r²SCAN+rVV10 predicts that CoTa<sub>2</sub>S<sub>6</sub> (space group #2) has a calculated least direct gap of 0.33 eV.